tetragonal Sr2Zn in I4/mcm, #140 by HSE (remark: doubtful: it includes the strain energy of another functional's geometry) => E_f -0.07 eV per atom
orthorhombic SrZn2O3 in Immm, #71 by GGA-PBEsol => E_f -1.89 eV per atom
Ga3AlAsP3 in Pmm2 by HSE (remark: doubtful: it includes the strain energy of another functional's geometry) => E_f -0.54 eV per atom
trigonal Ti3TaC2As2 in P3m1, #156 by GGA-PBEsol => E_f -0.93 eV per atom
monoclinic Sr2Hg4AlInSi2 in C2, #5 by PET-MAD-S 1.6 (machine-learned potential) => E_f -0.27 eV per atom
rhombohedral CdZn4S3Se2 in R3m, #160 by WC (remark: doubtful: it includes the strain energy of another functional's geometry) => E_f -0.68 eV per atom
orthorhombic IrNiGe2 in Pmc21, #26 by r²SCAN => E_f -0.31 eV per atom
orthorhombic Cd3Pd3Zn2 in Immm, #71 by r²SCAN => E_f -0.38 eV per atom
TaNbW2 in Fm-3m by RPA@r2SCAN => E_f -0.07 eV per atom
inverse Heusler Mn2FeAl in F-43m by GGA-PBEsol (remark: doubtful) => E_f -0.16 eV per atom
BaSrZnTeO6 in Cm by GGA-PBEsol => E_f -2.06 eV per atom
tetragonal Sr2P in I41/amd, #141 by r²SCAN => E_f -0.98 eV per atom